DFT results

* MoSe₃Y in P3m1, +3.6% biaxial strain parallel to (0001): LDA electronic DOS in a window of about ±0.2 eV centered on the Fermi energy 0.888 states/eV per atom, spin polarization near EF -19.86 %, maximum local spin moment 0.686 μB
* half-Heusler NiSbZn: PBEsol electronic DOS in a window of about ±0.2 eV centered on the Fermi energy 0.370 states/eV per atom, ⟨vF⟩ 8.572 10⁵ m/s
* Au₇Cu₃ in C2, +1.5% biaxial strain parallel to (100): WC (remark: doubtful: the k-mesh, or the interpolation on it, may be too coarse) electronic DOS in a window of about ±0.2 eV centered on the Fermi energy 0.343 states/eV per atom
* Bi₂Cu₂InPd₂Sn in P3m1: LDA electronic DOS in a window of about ±0.2 eV centered on the Fermi energy 0.347 states/eV per atom
* AlSi in Cmmm: PBE electronic DOS in a window of about ±0.2 eV centered on the Fermi energy 0.414 states/eV per atom, ⟨vF⟩ 13.75 10⁵ m/s
* CdO₃V in P4mm: PBEsol electronic DOS in a window of about ±0.2 eV centered on the Fermi energy 0.492 states/eV per atom, Hill-averaged shear modulus GH 17.49 GPa, Hill Young's modulus EH 48.75 GPa, elastic stiffness coefficient c11 167.1 GPa, elastic stiffness coefficient c12 99.22 GPa, elastic stiffness coefficient c13 61.57 GPa
* FeCo2Ni in C2/m, +3% uniaxial strain along [010], other dimensions held: PBE electronic DOS in a window of about ±0.2 eV centered on the Fermi energy 1.086 states/eV per atom, ⟨vF⟩ 2.630 10⁵ m/s, spin polarization near EF -70.62 %, maximum local spin moment 2.672 μB, total energy per atom referenced to zero strain 8.511 meV atom⁻¹, uniaxial stress (tension positive) 8.329 GPa
* HfSe₄Ti, nanosheet, uniaxial strain of +2% parallel to the shortest primitive vector: PBE (remark: doubtful) electronic DOS in a window of about ±0.2 eV centered on the Fermi energy 0.119 states/eV per atom
* Fe₃Pd₂ in I4/mmm: TPSS electronic DOS in a window of about ±0.2 eV centered on the Fermi energy 0.650 states/eV per atom, spin polarization near EF -42.54 %, maximum local spin moment 2.831 μB
* GeIr₂Si in P2₁: BLYP (remark: doubtful) electronic DOS in a window of about ±0.2 eV centered on the Fermi energy 0.127 states/eV per atom
* TiN (titanium(III) nitride) in P6₃/mmc, with the lattice vectors of ZrN: PBE electronic DOS in a window of about ±0.2 eV centered on the Fermi energy 0.509 states/eV per atom, elastic stiffness coefficient c11 136.8 GPa, elastic stiffness coefficient c12 132.2 GPa, elastic stiffness coefficient c13 -31.81 GPa, elastic stiffness coefficient c33 332.1 GPa, elastic stiffness coefficient c44 -3.91 GPa
* HMoTi in Cm: r2SCAN electronic DOS in a window of about ±0.2 eV centered on the Fermi energy 0.683 states/eV per atom, ⟨vF⟩ 3.789 10⁵ m/s
* BiK₂O₆Ta in Pm, with the lattice vectors of K₂TaNbO₆: LDA electronic DOS in a window of about ±0.2 eV centered on the Fermi energy 0.100 states/eV per atom
* Pd₃Se₅Te in P3m1: LDA electronic DOS in a window of about ±0.2 eV centered on the Fermi energy 0.445 states/eV per atom
* NbS₂ (niobium(IV) sulfide) in P3̄m1: vdW-DF-C09 electronic DOS in a window of about ±0.2 eV centered on the Fermi energy 0.553 states/eV per atom, ⟨vF⟩ 4.766 10⁵ m/s
* K6CSe in R-3m: AM05 electronic DOS in a window of about ±0.2 eV centered on the Fermi energy 0.700 states/eV per atom
* Ni₃Sb in Pmmn: LDA electronic DOS in a window of about ±0.2 eV centered on the Fermi energy 0.718 states/eV per atom
* YPd₂B₂C (yttrium palladium borocarbide) in I4/mmm, with the lattice vectors of YNi₂B₂C: LAK electronic DOS in a window of about ±0.2 eV centered on the Fermi energy 0.344 states/eV per atom
* AuBiS₂ in Amm2: revPBE+D3(BJ) electronic DOS in a window of about ±0.2 eV centered on the Fermi energy 0.207 states/eV per atom, ⟨vF⟩ 8.054 10⁵ m/s
* MoN₂W in P3m1, under 4 GPa: PBE electronic DOS in a window of about ±0.2 eV centered on the Fermi energy 0.332 states/eV per atom
* CuSe (cupric selenide) in P4₂/mmc: PBE electronic DOS in a window of about ±0.2 eV centered on the Fermi energy 0.362 states/eV per atom, ⟨vF⟩ 7.185 10⁵ m/s
* rocksalt niobium(III) nitride: TPSS (remark: doubtful: the pseudopotential, basis or grid may have caused an error) electronic DOS in a window of about ±0.2 eV centered on the Fermi energy 0.512 states/eV per atom
* RuTi in R3̄m: LAK electronic DOS in a window of about ±0.2 eV centered on the Fermi energy 0.710 states/eV per atom, ⟨vF⟩ 5.569 10⁵ m/s
* Hf2SSe2Te in P3m1, at 0.5 GPa: rev-vdW-DF2 electronic DOS in a window of about ±0.2 eV centered on the Fermi energy 0.166 states/eV per atom
* Fe₅Pt₂Ru in Cmmm, +2.25% [100]/[010] shear strain: WC electronic DOS in a window of about ±0.2 eV centered on the Fermi energy 1.392 states/eV per atom, spin polarization near EF -0.98 %, maximum local spin moment 2.706 μB
* GeIr₃Si₂Ti₃ in P6̄: PBE electronic DOS in a window of about ±0.2 eV centered on the Fermi energy 0.711 states/eV per atom
* FeNbO₆Pb₂ in P4/mmm, +1.5% biaxial strain parallel to (100): r2SCAN electronic DOS in a window of about ±0.2 eV centered on the Fermi energy 0.104 states/eV per atom, spin polarization near EF -49.53 %, maximum local spin moment 4.061 μB [expt.: unstrained PbFe0.5Nb0.5O3 (alloy, rhombohedral perovskite, R3): ordered moment = 2.55 μB (polycrystal, for Fe, 4.2 K, neutron diffraction)]
* B2 AgSc: LDA electronic DOS in a window of about ±0.2 eV centered on the Fermi energy 0.880 states/eV per atom, ⟨vF⟩ 4.184 10⁵ m/s
* W2Mo in Cmme, +2.4% biaxial strain in the (001) plane: r2SCAN electronic DOS in a window of about ±0.2 eV centered on the Fermi energy 0.450 states/eV per atom, total energy per atom referenced to zero strain 28.46 meV atom⁻¹, avg. in-plane stress (+ = tension) 11.63 GPa
* SSe₃Ti₂ in P3m1, with the lattice vectors of Mo₂SSe₃: PBEsol electronic DOS in a window of about ±0.2 eV centered on the Fermi energy 0.403 states/eV per atom
* N₂O₂VY₂ in P6̄m2, under 2.5 GPa: PBE electronic DOS in a window of about ±0.2 eV centered on the Fermi energy 0.446 states/eV per atom, spin polarization near EF 83.25 %, maximum local spin moment 0.584 μB
* CoMnScV in P4mm: LDA (remark: doubtful) electronic DOS in a window of about ±0.2 eV centered on the Fermi energy 0.455 states/eV per atom